DFT results

We ran r2SCAN on Sc3Sb2Se in Immm, No. 71 and found that its formation energy is -1.3 eV/atom.

We ran optB86b-vdW on Ga2PdLu in Cmcm, No. 63 and found that its formation energy is -0.8 eV/atom.

When MgTeO4 in P2/c, No. 13 is calculated with r2SCAN, the formation energy is -1.8 eV/atom.

When Cd2Pt3 in P4/m, No. 83 is calculated with r2SCAN, the formation energy is -0.3 eV/atom.